DFT results

Compound & Symmetry & Method & Result & experimental value \\
\hline
KYB$_{12}$ & Fm-3m, no. 225 & r²SCAN & CIELAB lightness L* 65; CIE a* -3; b* coordinate in CIELAB colour space 1; CIELAB chroma C* 3 & - \\
SrZnIn6 & P4/mmm & r²SCAN & Zn quadrupolar coupling magnitude 0.546 MHz; highest NQR transition frequency for Zn 0.164 MHz & - \\
Pt$_8$SiB$_2$ & C2/m, no. 12 & r²SCAN & elastic stiffness C11 293 GPa; elastic stiffness C12 221 GPa; elastic stiffness C13 210 GPa; elastic stiffness C22 206 GPa; elastic stiffness C23 182 GPa; elastic stiffness C33 301 GPa & - \\
Ca2Ni2O5 & Pbam & r2SCAN+U & unscreened plasma frequency 1.74 eV; RMS Fermi velocity 2.19 ×10⁵ m/s; ρ$_0$ × λ 45.3 ×10⁻¹⁶ Ω m²; min. plasma freq. 0.97 eV; largest principal plasma frequency 2.68 eV; ρλ along the most favorable axis 22.9 ×10⁻¹⁶ Ω m² & - \\
Ra$_2$LaCu$_2$TaO$_8$ & P4/mmm, no. 123 & HSE06 & computed smallest direct gap 3.04 eV; computed band gap in the presence of spin-orbit coupling 2.52 eV & - \\
C8H6BrNO3 & P-1 & r2SCAN+rVV10 & mean atomic volume 10.6 Å³/atom & - \\
Sr$_2$ScUO$_6$ & P2$_1$/c, no. 14 & r2SCAN+U & electron DOS mass m$_{de}$ 1.8 m₀; effective DOS N$_c$ (T = 300 K) 6.1e+19 cm⁻³; separation between the lowest conduction band and the next one of the same spin 0.00 eV; exchange splitting between the conduction band minima of the two spin channels 0.18 eV; m*$_{DOS}$,h 32 m₀; effective density of states at the valence band edge at 300 K 4.6e+21 cm⁻³ & - \\
θ-aluminum oxide & - & r2SCAN shifted to the HSE06 gap & long-wavelength index of refraction 1.68; electronic dielectric constant 2.83; optical constant n at 589 nm 1.69; Δn (long-wavelength limit) 0.014; Δn(589 nm) 0.014; V$_d$ 80 & Al2O3 (R-3c): electronic permittivity = 3.1 (single crystal, 300 K); Al2O3 (corundum): refractive index = 1.768 (white sapphire); Al2O3 (phase not stated): size of the birefringence = 0.008 \\
Ni$_4$Al$_3$Ge & R3, no. 146 & r²SCAN & Ge quadrupolar coupling magnitude 33.8 MHz; highest NQR transition frequency for Ge 5.64 MHz & - \\
CaZnGa$_4$ & Cmcm, no. 63 & r²SCAN & R at λ = 450 nm 72 %; R at λ = 550 nm 73 %; R at λ = 633 nm 75 %; R at λ = 650 nm 75 % & - \\
MgHfAu$_6$ & C2/m, no. 12 & r²SCAN & R at λ = 450 nm 55 %; R at λ = 550 nm 58 %; R at λ = 633 nm 63 %; R at λ = 650 nm 64 % & - \\
YMgPdGa & F-43m, no. 216 & r²SCAN & real permittivity ε′ at 633 nm -3.5; imaginary part of the dielectric function at 633 nm 7.2 & - \\